When self-trapped holes (a peroxide at charge +2) in amorphous In-Ga-Zn oxide (In:Ga:Zn = 1:3:6) (on atoms within a few Å of an O site at the top of the valence band, originally bonded to Ga at 1.86 Å, Zn at 1.92 Å, In at 2.11 Å, Fermi level at the conduction band minimum, against the perfect film) is calculated with DD-PBE0 (remark: a learned potential made the glass; not checked against measurements, and a related check on crystals missed; a single hole may be bound too weakly; one site in one model; a lower form of another sort isn't counted), the formation energy at charge +1 is 2.80 eV.

We ran RPBE//rev-vdW-DF2 on SiHCl2 adsorbed on Si-terminated tetragonal MoSi2(112) precovered with 9.7 N per nm² (1.24 nm² cell) (remark: the same calculation in rev-vdW-DF2 missed its lab check on clean surfaces; the surface itself rearranges; the layer has a lower arrangement that the search missed; may include a further rebuilding of the surface) and found that its energy of formation from HCl(g), SiH4(g) and H2(g) is -1.74 eV.